{"compound": "(110) tetragonal CoNiAl2 surface", "space_group": "P4/mmm", "system": "8.2 Å film", "method": "MACE-MPA-0 (machine-learned potential)", "surface energy [J/m2]": 1.79}